Simulation summary

Compound; Symmetry; System; Theory; Remark; Result
Bi3SbS6; -; (110) slab, thickness: approx. 8 Å, indexing: ordered cell, substitution: O for outermost S; HSE; -; electron affinity (EA) 3.56 eV
Co3PtCu3; R3m; (11-20) surface, 5.1 Å film; r²SCAN; -; γ_surf 1.94 J/m^2
CdHgSeTe; P3m1; Sb substituting for Se (site 1 of 3), 1 in 9; WC; doubtful: it includes the strain energy of another functional's geometry; energy of substitution 1.44 eV
Ni3Bi2Se2; I213; neutral Ni-on-Se antisite, 28-atom cell; HSEsol; -; electronic density of states near the Fermi level (within about 0.4 eV) 0.300 states/eV per atom
hexagonal ZrPdAg (11-20); P6_3/mmc, No. 194; 4.7 Å slab; r²SCAN; -; γ_surf 1.35 J/m^2
K4BaU3O12; Im-3m; N substituting for O (next to 2 U), 1 in 24; LDA+U; -; "total magnetization of the cell 1 μB; largest local spin magnetic moment μ_spin 0.580 μB"
trigonal HfNbTe4; P-3m1, No. 164; neutral missing niobium atom, 24-atom supercell, elemental reference states; HSE06+D3(BJ); doubtful: it includes the strain energy of another functional's geometry; E_f 2.84 eV
rhombohedral NaCrSe2 (11-20); R3m, No. 160; 7.4 Å slab; HSE03; -; electron affinity (EA) 4.09 eV